Calculated properties

| crystal | system | method | remark | result |
|---|---|---|---|---|
| the aqueous cleavage of the Si-O bond of Si(CH2SiH3)(OH)2-OSiH3 (a cluster model of a low-k film or a silane's monolayer) by acid hydrolysis with H3O⁺ | 3 further explicit waters, etchant at 1 mol/L, associative path | ωB97M-V/SMD//B3LYP-D4 | this method missed its lab check; probably too high, as the hydronium must stay beside the bond | free energy of the pre-reaction complex with respect to the isolated reactants at 25 °C 33.6 kJ mol⁻¹; Gibbs free energy of the first transition state (Si-O bond formation and H transfer) relative to the separated reactants at 25 °C 98.5 kJ mol⁻¹; Gibbs free energy change for forming the intermediate adduct from the separated reactants at 25 °C 80.0 kJ mol⁻¹; relative Gibbs energy of TS2 (Si-O cleavage and H transfer, 25 °C, separated reactants = 0) 90.9 kJ mol⁻¹; relative free energy of the product complex (PC) at 25 °C, with the sum of the isolated reactants set to zero 51.4 kJ mol⁻¹ |
| reaction in which H2O2 oxidizes the Si-Si bond of the silicon model cluster Si(SiH3)F2-SiH3 in water | 3 extra explicit H2O, [etchant] = 1 M, multistep oxidation pathway | ωB97M-V/SMD//B3LYP-D4 | this method missed its lab check | free energy of the pre-reaction complex with respect to the isolated reactants at 25 °C 22.2 kJ mol⁻¹; Gibbs free energy of the first transition state (Si-O bond formation and H transfer) relative to the separated reactants at 25 °C 38.7 kJ mol⁻¹; Gibbs free energy change for forming the intermediate adduct from the separated reactants at 25 °C 37.4 kJ mol⁻¹; ΔG(25 °C) for separated reactants → TS2 (Si–Si and O–O cleavage with Si–O formation and H transfer) 64.1 kJ mol⁻¹; relative free energy of the product complex (PC) at 25 °C, with the sum of the isolated reactants set to zero -528.1 kJ mol⁻¹ |
| Ge-Ge scission by H2O(l) (Ge model cluster: GeF3-GeH3) | +3 explicit H2O, pure H2O, associative | r²SCAN-D4/SMD//B3LYP-D4 | this method missed its lab check | free energy of the pre-reaction complex with respect to the isolated reactants at 25 °C 23.9 kJ mol⁻¹; ΔG of the first intermediate (adduct) vs. separated reactants at 25 °C 3.9 kJ mol⁻¹; Gibbs energy ΔG of the 2nd intermediate (addition complex) relative to the infinitely separated reactants at 25 °C 22.2 kJ mol⁻¹; Gibbs energy of the third transition state relative to the separated reactants (Ge-Ge breaks and 2 H transfers, 25 °C) 165.2 kJ/mol; relative free energy of the product complex (PC) at 25 °C, with the sum of the isolated reactants set to zero 6.8 kJ mol⁻¹ |
| the aqueous cleavage of the Ti-N bond of Ti(OH)3-NHTi(OH)3 (a cluster model of the oxidised surface of a nitride of Ti) by oxalic acid | 3 further explicit waters, etchant at 1 mol/L, a path on which the metal first binds the new group | PBE0-D3(BJ)/SMD//B3LYP-D4 | this method missed its lab check; includes the metal's uptake of water; the metal may hold too few waters; forms with a further bridge, which can be much lower, were left out | free energy of the pre-reaction complex with respect to the isolated reactants at 25 °C -14.9 kJ mol⁻¹; Gibbs free energy of the first transition state (Ti-O bond formation and H transfer) relative to the separated reactants at 25 °C -3.4 kJ mol⁻¹; free energy of intermediate 1 (bond not yet cleaved, new ligand other than water bound to the metal) at 25 °C with respect to the separated reactants -32.1 kJ mol⁻¹; ΔG of TS2 vs. separated reactants (Ti–O formation, 25 °C) -19.6 kJ mol⁻¹; free energy of intermediate 2, with the bond unbroken and a new non-aqua ligand on the metal centre, relative to the isolated reactants at 25 °C -88.0 kJ mol⁻¹; relative free energy of the product complex (PC) at 25 °C, with the sum of the isolated reactants set to zero -128.2 kJ mol⁻¹ |
| OH⁻-mediated Si–O bond scission in aqueous Si(OH)3-OTi(OH)3 (a molecular model of titanium silicate) | explicit solvation by 3 further H2O, 1 mol dm⁻³ etchant, by an associative mechanism | LC-ωPBE-D3(BJ)/SMD//B3LYP-D4 | this method missed its lab check; includes the metal's uptake of water; the metal may hold too few waters; forms with a further bridge, which can be much lower, were left out | free energy of the pre-reaction complex with respect to the isolated reactants at 25 °C -50.7 kJ mol⁻¹; relative Gibbs free energy of TS1 (Si-O bond forming and 2 H transfers, 25 °C, separated reactants set to zero) 26.9 kJ mol⁻¹; Gibbs free energy change for forming the intermediate adduct from the separated reactants at 25 °C -0.9 kJ mol⁻¹; ΔG of TS2 vs. separated reactants (Si–O cleavage, 25 °C) 14.7 kJ mol⁻¹; relative free energy of the product complex (PC) at 25 °C, with the sum of the isolated reactants set to zero -23.8 kJ mol⁻¹ |
| the aqueous cleavage of the Si-N bond of Si(NH2)2F-NHSiH3 (a cluster model of silicon nitride) by HF with acetic acid | 3 further explicit waters, etchant at 1 mol/L, its parts already together, associative path | ωB97M-V/C-PCM//B3LYP-D4 | this method missed its lab check | free energy of the pre-reaction complex with respect to the isolated reactants at 25 °C 14.3 kJ mol⁻¹; ΔG of the first intermediate (adduct) vs. separated reactants at 25 °C -48.3 kJ mol⁻¹; Gibbs energy ΔG of the 2nd intermediate (addition complex) relative to the infinitely separated reactants at 25 °C -46.2 kJ mol⁻¹; relative Gibbs energy of the third transition state (Si-O bond formation, 25 °C, separated reactants = 0) -28.9 kJ mol⁻¹; Int3 adduct free energy vs. free reactants (25 °C) -70.3 kJ mol⁻¹; relative Gibbs energy of intermediate 4 (adduct, 25 °C, separated reactants taken as zero) -75.2 kJ mol⁻¹ |
| the aqueous cleavage of the Si-C bond of Si(OSiH3)3-CH3 (a cluster model of a low-k organosilicate) by HF | 3 further explicit waters, etchant at 1 mol/L, direct path with no adduct | ωB97M-V/C-PCM//B3LYP-D4 | this method missed its lab check | free energy of the pre-reaction complex with respect to the isolated reactants at 25 °C 35.8 kJ mol⁻¹; Gibbs energy of the transition state relative to the separated reactants (Si-F forms, Si-C breaks and 4 H transfers, 25 °C) 182.0 kJ/mol; relative free energy of the product complex (PC) at 25 °C, with the sum of the isolated reactants set to zero -70.9 kJ mol⁻¹ |
| aqueous cleavage of the Si-O bond of Si(CH=CH2)(OH)2-OSiH3 (a cluster model of a low-k film or a silane's monolayer) by OH⁻ | explicit solvation by 3 further H2O, 1 mol dm⁻³ etchant, by an associative mechanism | ωB97M-V/SMD//B3LYP-D4 | this method missed its lab check | free energy of the pre-reaction complex with respect to the isolated reactants at 25 °C -10.4 kJ mol⁻¹; Gibbs energy of activation Δ‡G for TS1 measured from the isolated reactants (formation of the Si-O bond, 25 °C) 43.5 kJ mol⁻¹; Gibbs free energy change for forming the intermediate adduct from the separated reactants at 25 °C 18.6 kJ mol⁻¹; ΔG of TS2 vs. separated reactants (Si–O cleavage, 25 °C) 31.8 kJ mol⁻¹; relative free energy of the product complex (PC) at 25 °C, with the sum of the isolated reactants set to zero -9.5 kJ mol⁻¹ |
| the aqueous cleavage of the Si-Ge bond of Si(GeH3)F2-GeH3 (a cluster model of SiGe) by water | 3 further explicit waters, in pure water, associative path | PBE0-D3(BJ)/SMD//B3LYP-D4 | this method missed its lab check | free energy of the pre-reaction complex with respect to the isolated reactants at 25 °C 23.3 kJ mol⁻¹; relative Gibbs free energy of TS1 (Si-O bond forming and 2 H transfers, 25 °C, separated reactants set to zero) 48.0 kJ mol⁻¹; ΔG of the first intermediate (adduct) vs. separated reactants at 25 °C 28.1 kJ mol⁻¹; ΔG of TS2 vs. separated reactants (Si–Ge cleavage, 25 °C) 61.9 kJ mol⁻¹; ΔG(separated reactants → Int2) at 25 °C, with the bond cleaved and a new substituent on the central atom 41.4 kJ mol⁻¹; relative free energy of the product complex (PC) at 25 °C, with the sum of the isolated reactants set to zero -75.3 kJ mol⁻¹ |
| oxidative attack of H2O2 in water on the Si–Si bond of SiH2-Si at a (100)-type edge of the hydrogen-terminated Si10 cage model of silicon | 3 extra explicit H2O, [etchant] = 1 M, multistep oxidation pathway | LC-ωPBE-D3(BJ)/SMD//B3LYP-D4 | this method missed its lab check | free energy of the pre-reaction complex with respect to the isolated reactants at 25 °C 27.4 kJ mol⁻¹; ΔG(INT) vs. separated reactants (bond intact, 25 °C) 113.7 kJ mol⁻¹; Gibbs free energy of TS2 (Si–O bond formation, Si–Si and O–O bond cleavage) relative to the separated reactants at 25 °C 149.6 kJ mol⁻¹; relative free energy of the product complex (PC) at 25 °C, with the sum of the isolated reactants set to zero -428.0 kJ mol⁻¹ |
| reaction [Al(OH)3–OSi(OH)3]⁻(aq) + HCl(aq) (Al–O cleavage, Al silicate cluster model) | reactants plus 3 explicit H2O, preformed etchant complex conc. 1 M, incoming group attaches to the metal first | ωB97M-V/C-PCM//B3LYP-D4 | this method missed its lab check; includes the metal's uptake of water; the metal may hold too few waters; forms with a further bridge, which can be much lower, were left out | free energy of the pre-reaction complex with respect to the isolated reactants at 25 °C -48.2 kJ mol⁻¹; Gibbs free energy of the first transition state (Al-Cl bond formation and H transfer) relative to the separated reactants at 25 °C -3.0 kJ mol⁻¹; G_rel of the intermediate after coordination of a new non-water ligand to the metal and before bond cleavage (25 °C, reference: separated reactants) -17.1 kJ mol⁻¹; ΔG of TS2 vs. separated reactants (Al–O cleavage, 25 °C) -2.5 kJ mol⁻¹; relative free energy of the product complex (PC) at 25 °C, with the sum of the isolated reactants set to zero -12.5 kJ mol⁻¹ |
| the aqueous cleavage of the Ge-H bond of Ge(SiH3)3-H (a cluster model of SiGe) by OH⁻ | 3 further explicit waters, etchant at 1 mol/L, direct path with no adduct | ωB97M-V/SMD//B3LYP-D4 | this method missed its lab check | free energy of the pre-reaction complex with respect to the isolated reactants at 25 °C 34.5 kJ mol⁻¹; Gibbs energy of the transition state relative to the separated reactants (2 Ge-O bonds form, Ge-H breaks and H transfer, 25 °C) 125.5 kJ/mol; relative free energy of the product complex (PC) at 25 °C, with the sum of the isolated reactants set to zero 30.9 kJ mol⁻¹ |
| the aqueous cleavage of the Ge-H bond of GeH(GeH3)2-H (a cluster model of germanium) by HO2⁻ (keeping its O-O bond) | 3 further explicit waters, etchant at 1 mol/L, direct path with no adduct | LC-ωPBE-D3(BJ)/SMD//B3LYP-D4 | this method missed its lab check | free energy of the pre-reaction complex with respect to the isolated reactants at 25 °C 15.5 kJ mol⁻¹; transition-state Gibbs energy with respect to the separated reactants at 25 °C (Ge-O bond forming, Ge-H bond breaking, hydrogen transfer) 136.8 kJ mol⁻¹; relative free energy of the product complex (PC) at 25 °C, with the sum of the isolated reactants set to zero 24.0 kJ mol⁻¹ |
| the aqueous oxidation of the Ga-Sb bond of Ga(OH)2(H2O)-SbH2 (a cluster model of GaSb) by H2O2 | 3 further explicit waters, etchant at 1 mol/L, multistep oxidation | PBE0-D3(BJ)/SMD//B3LYP-D4 | this method missed its lab check; includes the metal's uptake of water; the metal may hold too few waters | free energy of the pre-reaction complex with respect to the isolated reactants at 25 °C -10.3 kJ mol⁻¹; Gibbs free energy of the first transition state (Ga-O bond formation and H transfer) relative to the separated reactants at 25 °C 57.9 kJ mol⁻¹; G_rel of the intermediate after coordination of a new non-water ligand to the metal and before bond cleavage (25 °C, reference: separated reactants) -6.0 kJ mol⁻¹; Gibbs energy of the second transition state relative to the separated reactants (Ga-O forms, Sb-O forms, Ga-Sb breaks and O-O breaks, 25 °C) 84.4 kJ/mol; relative free energy of the product complex (PC) at 25 °C, with the sum of the isolated reactants set to zero -335.3 kJ mol⁻¹ |
| OH⁻ attack on a Si(CH3)(NH2)2-NHSiH3 cluster representing SiCN with Si–N bond rupture in aqueous medium | explicit solvation by 3 further H2O, 1 mol dm⁻³ etchant, by an associative mechanism | r²SCAN-D4/SMD//B3LYP-D4 | this method missed its lab check | free energy of the pre-reaction complex with respect to the isolated reactants at 25 °C 22.8 kJ mol⁻¹; Gibbs energy of activation Δ‡G for TS1 measured from the isolated reactants (formation of the Si-O bond, 25 °C) 61.5 kJ mol⁻¹; Gibbs free energy change for forming the intermediate adduct from the separated reactants at 25 °C 49.5 kJ mol⁻¹; relative Gibbs energy of TS2 (Si-N cleavage and H transfer, 25 °C, separated reactants = 0) 63.6 kJ mol⁻¹; relative free energy of the product complex (PC) at 25 °C, with the sum of the isolated reactants set to zero -27.9 kJ mol⁻¹ |
| the aqueous cleavage of the Si-O bond of SiF3-OSiH3 (a cluster model of SiO2) by H3PO4 with H3O⁺ | 3 further explicit waters, etchant at 1 mol/L, its parts already together, associative path | r²SCAN-D4/SMD//B3LYP-D4 | this method missed its lab check | free energy of the pre-reaction complex with respect to the isolated reactants at 25 °C 22.3 kJ mol⁻¹; Gibbs energy of activation Δ‡G for TS1 measured from the isolated reactants (formation of the Si-O bond, 25 °C) 33.3 kJ mol⁻¹; ΔG of the first intermediate (adduct) vs. separated reactants at 25 °C 13.7 kJ mol⁻¹; relative Gibbs energy of TS2 (hydrogen transfer, 25 °C, separated reactants as zero) 27.7 kJ mol⁻¹; Gibbs energy ΔG of the 2nd intermediate (addition complex) relative to the infinitely separated reactants at 25 °C 27.8 kJ mol⁻¹; relative free energy of the product complex (PC) at 25 °C, with the sum of the isolated reactants set to zero 25.3 kJ mol⁻¹ |
| breaking of the silicon–silicon bond in Si(SiH3)(SnH3)(OH)-SiH3 (a molecular model of SiGeSn) by the OH⁻ ion in water | explicit solvation by 3 further H2O, 1 mol dm⁻³ etchant, by an associative mechanism | ωB97M-V/SMD//B3LYP-D4 | this method missed its lab check | free energy of the pre-reaction complex with respect to the isolated reactants at 25 °C -18.1 kJ mol⁻¹; Gibbs free energy of the first transition state (Si-O bond formation and H transfer) relative to the separated reactants at 25 °C 31.1 kJ mol⁻¹; ΔG of the first intermediate (adduct) vs. separated reactants at 25 °C 22.6 kJ mol⁻¹; ΔG(separated reactants → Int2) at 25 °C, with the bond cleaved and a new substituent on the central atom 2.2 kJ mol⁻¹; ΔG(TS3, H transfer) vs. separated reactants at 25 °C 5.7 kJ mol⁻¹; relative free energy of the product complex (PC) at 25 °C, with the sum of the isolated reactants set to zero -97.2 kJ mol⁻¹ |
| reaction in which HOCl oxidizes the Si-Si bond of the silicon model cluster SiH(SiH3)2-SiH3 in water | concerted oxidation with 3 additional explicit waters, etchant concentration 1 mol L⁻¹ | DLPNO-CCSD(T)/CBS//B3LYP-D4 plus ωB97M-V/SMD solvation | this method missed its lab check | free energy of the pre-reaction complex with respect to the isolated reactants at 25 °C 32.0 kJ mol⁻¹; Gibbs energy of the transition state relative to the separated reactants (2 Si-O bonds form, Si-Si breaks and O-Cl breaks, 25 °C) 112.4 kJ/mol; relative free energy of the product complex (PC) at 25 °C, with the sum of the isolated reactants set to zero -375.5 kJ mol⁻¹ |
| the aqueous cleavage of the Si-N bond of Si(NH2)2-NH in the ring Si(NH2)2NH(SiH2NH)2 (a cluster model of silicon nitride) by HF | 3 further explicit waters, etchant at 1 mol/L, associative path | LC-ωPBE-D3(BJ)/SMD//B3LYP-D4 | this method missed its lab check | free energy of the pre-reaction complex with respect to the isolated reactants at 25 °C -7.6 kJ mol⁻¹; Gibbs energy of activation Δ‡G for TS1 measured from the isolated reactants (formation of the Si-F bond, 25 °C) 19.1 kJ mol⁻¹; ΔG of the first intermediate (adduct) vs. separated reactants at 25 °C -27.5 kJ mol⁻¹; Gibbs energy ΔG of the 2nd intermediate (addition complex) relative to the infinitely separated reactants at 25 °C 10.2 kJ mol⁻¹; ΔG(TS3, H transfer) vs. separated reactants at 25 °C 12.9 kJ mol⁻¹; Int3 adduct free energy vs. free reactants (25 °C) -7.9 kJ mol⁻¹ |
| OH⁻-induced silicon–oxygen bond cleavage in Si(OH)3–OB(OH)3⁻ (a molecular model of borosilicate glass) in aqueous medium | explicit solvation by 3 further H2O, 1 mol dm⁻³ etchant, by an associative mechanism | ωB97M-V/C-PCM//B3LYP-D4 | this method missed its lab check; continuum solvation is poor at so high a charge | free energy of the pre-reaction complex with respect to the isolated reactants at 25 °C -3.0 kJ mol⁻¹; Gibbs energy of activation Δ‡G for TS1 measured from the isolated reactants (formation of the Si-O bond, 25 °C) 55.4 kJ mol⁻¹; Gibbs free energy change for forming the intermediate adduct from the separated reactants at 25 °C 37.8 kJ mol⁻¹; relative Gibbs energy of TS2 (Si-O cleavage and H transfer, 25 °C, separated reactants = 0) 50.1 kJ mol⁻¹; relative free energy of the product complex (PC) at 25 °C, with the sum of the isolated reactants set to zero 5.9 kJ mol⁻¹ |
| Ge–Ge bond rupture on HF2⁻ attack in aqueous medium (germanium represented by the cluster GeH2(GeH3)–GeH3) | 1 M etchant, +3 explicit H2O, direct reaction, no adduct formed | DLPNO-CCSD(T)/CBS//B3LYP-D4 plus ωB97M-V/SMD solvation | this method missed its lab check | free energy of the pre-reaction complex with respect to the isolated reactants at 25 °C 31.2 kJ mol⁻¹; Gibbs energy of the transition state relative to the separated reactants (Ge-F forms, Ge-Ge breaks and H transfer, 25 °C) 157.8 kJ/mol; relative free energy of the product complex (PC) at 25 °C, with the sum of the isolated reactants set to zero 53.5 kJ mol⁻¹ |
| reaction of H2O2 with GaF2(H2O)–OGa(OH)2(H2O) (model compound for Ga2O3) in water that cleaves the Ga–O linkage but not the reagent's O–O bond | with 3 extra explicit water molecules and 1 M etchant, route where the new group first attaches to the metal | PBE0-D3(BJ)/SMD//B3LYP-D4 | this method missed its lab check; includes the metal's uptake of water; the metal may hold too few waters; forms with a further bridge, which can be much lower, were left out | free energy of the pre-reaction complex with respect to the isolated reactants at 25 °C -15.6 kJ mol⁻¹; Gibbs energy of activation Δ‡G for TS1 measured from the isolated reactants (formation of the Ga-O bond, 25 °C) 5.1 kJ mol⁻¹; G_rel of the intermediate after coordination of a new non-water ligand to the metal and before bond cleavage (25 °C, reference: separated reactants) -2.9 kJ mol⁻¹; ΔG of TS2 vs. separated reactants (Ga–O cleavage, 25 °C) 34.4 kJ mol⁻¹; relative free energy of the product complex (PC) at 25 °C, with the sum of the isolated reactants set to zero 11.8 kJ mol⁻¹ |
| aqueous cleavage of the Ge-N bond of Ge(OH)3-NHGeH3 (a cluster model of germanium oxynitride) by HF with H3O⁺ | explicit solvation by 3 extra waters, 1 molar etchant in preassociated form, associative channel | LC-ωPBE-D3(BJ)/SMD//B3LYP-D4 | this method missed its lab check | free energy of the pre-reaction complex with respect to the isolated reactants at 25 °C -20.5 kJ mol⁻¹; Gibbs free energy of the first transition state (Ge-F bond formation and H transfer) relative to the separated reactants at 25 °C -10.7 kJ mol⁻¹; Gibbs free energy change for forming the intermediate adduct from the separated reactants at 25 °C -46.8 kJ mol⁻¹; ΔG of TS2 vs. separated reactants (Ge–N cleavage, 25 °C) 11.7 kJ mol⁻¹; relative free energy of the product complex (PC) at 25 °C, with the sum of the isolated reactants set to zero -61.7 kJ mol⁻¹ |
| the aqueous cleavage of the Si-C bond of Si(CH2SiH3)(OH)2-CH2SiH3 (a cluster model of SiC or SiCO) by acid hydrolysis with H3O⁺ | 3 further explicit waters, etchant at 1 mol/L, direct path with no adduct | PBE0-D3(BJ)/SMD//B3LYP-D4 | this method missed its lab check; probably too high, as the hydronium must stay beside the bond | free energy of the pre-reaction complex with respect to the isolated reactants at 25 °C 21.3 kJ mol⁻¹; G_rel of the first TS (H transfer) at 25 °C, referenced to the free reactants 148.5 kJ mol⁻¹; ΔG(INT) vs. separated reactants (bond intact, 25 °C) 124.3 kJ mol⁻¹; relative free energy of the product complex (PC) at 25 °C, with the sum of the isolated reactants set to zero -40.4 kJ mol⁻¹ |
| reaction of Si(OH)3–OSi(OH)3 (model compound for SiO2) with HF and the H3O⁺ ion that cleaves the Si–O linkage in water | explicit solvation by 3 extra waters, 1 molar etchant in preassociated form, associative channel | r²SCAN-D4/SMD//B3LYP-D4 | this method missed its lab check | free energy of the pre-reaction complex with respect to the isolated reactants at 25 °C 10.4 kJ mol⁻¹; relative Gibbs free energy of TS1 (Si-F bond forming and 2 H transfers, 25 °C, separated reactants set to zero) 52.3 kJ mol⁻¹; ΔG of the first intermediate (adduct) vs. separated reactants at 25 °C 12.1 kJ mol⁻¹; Gibbs free energy of TS2 (2 H transfers) relative to the separated reactants at 25 °C 29.5 kJ mol⁻¹; Gibbs energy ΔG of the 2nd intermediate (addition complex) relative to the infinitely separated reactants at 25 °C 22.1 kJ mol⁻¹; ΔG(TS3, H transfer) vs. separated reactants at 25 °C 29.8 kJ mol⁻¹ |
| Ge–H oxidation reaction between the germanium model cluster GeH(GeH3)2-H and H2O2 in water | concerted oxidation with 3 additional explicit waters, etchant concentration 1 mol L⁻¹ | ωB97M-V/SMD//B3LYP-D4 | this method missed its lab check | free energy of the pre-reaction complex with respect to the isolated reactants at 25 °C 27.7 kJ mol⁻¹; relative free energy of the product complex (PC) at 25 °C, with the sum of the isolated reactants set to zero -336.5 kJ mol⁻¹ |
| HF attack on a GeF3-SiH3 cluster representing SiGe with Ge–Si bond rupture in aqueous medium | explicit solvation by 3 further H2O, 1 mol dm⁻³ etchant, by an associative mechanism | LC-ωPBE-D3(BJ)/SMD//B3LYP-D4 | this method missed its lab check | free energy of the pre-reaction complex with respect to the isolated reactants at 25 °C 18.8 kJ mol⁻¹; Gibbs free energy of the first transition state (Ge-F bond formation and H transfer) relative to the separated reactants at 25 °C 20.0 kJ mol⁻¹; Gibbs free energy change for forming the intermediate adduct from the separated reactants at 25 °C 12.6 kJ mol⁻¹; Gibbs energy of the second transition state relative to the separated reactants (Ge-O forms, Ge-Si breaks and H transfer, 25 °C) 184.0 kJ/mol; relative free energy of the product complex (PC) at 25 °C, with the sum of the isolated reactants set to zero -13.2 kJ mol⁻¹ |
| the aqueous cleavage of the Ga-O bond of Ga(OH)2(H2O)-OZn(OH)(H2O)2 (a cluster model of an oxide of In, Ga, Zn or Sn, such as IGZO or ITO) by F⁻ | 3 further explicit waters, etchant at 1 mol/L, a path on which the metal first binds the new group | ωB97M-V/C-PCM//B3LYP-D4 | this method missed its lab check; includes the metal's uptake of water; the metal may hold too few waters; forms with a further bridge, which can be much lower, were left out | free energy of the pre-reaction complex with respect to the isolated reactants at 25 °C -3.3 kJ mol⁻¹; Gibbs energy of activation Δ‡G for TS1 measured from the isolated reactants (formation of the Ga-F bond, 25 °C) 13.6 kJ mol⁻¹; G_rel of the intermediate after coordination of a new non-water ligand to the metal and before bond cleavage (25 °C, reference: separated reactants) -11.3 kJ mol⁻¹; ΔG of TS2 vs. separated reactants (Ga–O cleavage, 25 °C) 5.8 kJ mol⁻¹; relative free energy of the product complex (PC) at 25 °C, with the sum of the isolated reactants set to zero 2.8 kJ mol⁻¹ |
| Ge-Ge scission by H2O(l) (Ge model cluster: GeH(GeH3)(OH)-GeH3) | model with 3 extra explicit waters, reacting directly in pure water without forming an adduct | PBE0-D3(BJ)/SMD//B3LYP-D4 | this method missed its lab check | free energy of the pre-reaction complex with respect to the isolated reactants at 25 °C 8.8 kJ mol⁻¹; free energy of TS1 (forming Ge-O, breaking Ge-Ge) relative to isolated reactants at 25 °C 141.6 kJ mol⁻¹; Gibbs free energy change from the separated reactants to the bond-cleaved intermediate bearing a new group on the central atom at 25 °C 125.0 kJ mol⁻¹; relative free energy of the product complex (PC) at 25 °C, with the sum of the isolated reactants set to zero 22.3 kJ mol⁻¹ |
| the aqueous oxidation of the Si-Ge bond of SiH2(OH)-Ge(GeH3)3 (a cluster model of SiGe) by H2O2 | 3 further explicit waters, etchant at 1 mol/L, multistep oxidation | ωB97M-V/SMD//B3LYP-D4 | this method missed its lab check | free energy of the pre-reaction complex with respect to the isolated reactants at 25 °C 23.7 kJ mol⁻¹; ΔG of the first intermediate (adduct) vs. separated reactants at 25 °C 79.5 kJ mol⁻¹; Gibbs energy ΔG of the 2nd intermediate (addition complex) relative to the infinitely separated reactants at 25 °C 37.8 kJ mol⁻¹; Gibbs energy of the third transition state relative to the separated reactants (Ge-O forms, Si-Ge breaks, O-O breaks and H transfer, 25 °C) 86.9 kJ/mol; relative free energy of the product complex (PC) at 25 °C, with the sum of the isolated reactants set to zero -423.2 kJ mol⁻¹ |
| the aqueous oxidation of the Si-Si bond of SiH2(OH)-Si(OH)3 (a cluster model of silicon) by peracetic acid | 3 further explicit waters, etchant at 1 mol/L, multistep oxidation | PBE0-D3(BJ)/SMD//B3LYP-D4 | this method missed its lab check | free energy of the pre-reaction complex with respect to the isolated reactants at 25 °C 3.9 kJ mol⁻¹; Gibbs energy of activation Δ‡G for TS1 measured from the isolated reactants (formation of the Si-O bond, 25 °C) 70.6 kJ mol⁻¹; ΔG(INT) vs. separated reactants (bond intact, 25 °C) 57.5 kJ mol⁻¹; Gibbs free energy of TS2 (Si–O bond formation, Si–Si and O–O bond cleavage) relative to the separated reactants at 25 °C 57.1 kJ mol⁻¹; relative free energy of the product complex (PC) at 25 °C, with the sum of the isolated reactants set to zero -561.7 kJ mol⁻¹ |
| SiF3–OSi(OH)F2 + H3O⁺(aq) (Si–O acid hydrolysis, SiO2 cluster model) | explicit solvation by 3 further H2O, 1 mol dm⁻³ etchant, by an associative mechanism | PBE0-D3(BJ)/SMD//B3LYP-D4 | this method missed its lab check; probably too high, as the hydronium must stay beside the bond | free energy of the pre-reaction complex with respect to the isolated reactants at 25 °C 28.9 kJ mol⁻¹; Gibbs energy of activation Δ‡G for TS1 measured from the isolated reactants (formation of the Si-O bond, 25 °C) 52.6 kJ mol⁻¹; Gibbs free energy change for forming the intermediate adduct from the separated reactants at 25 °C 40.2 kJ mol⁻¹; free energy at 25 °C of the transition state TS2 for Si–O cleavage with 2-fold H transfer relative to the reactants at infinite separation 70.6 kJ mol⁻¹; relative free energy of the product complex (PC) at 25 °C, with the sum of the isolated reactants set to zero 48.9 kJ mol⁻¹ |